Calculated properties

WC predicts that cubic RbPbBr3 (Pm-3m) has an electron effective mass m* of 0.21 m0.
PW91 predicts that Ga2Al5BN8 (P3m1) has an electron effective mass m* of 0.31 m0.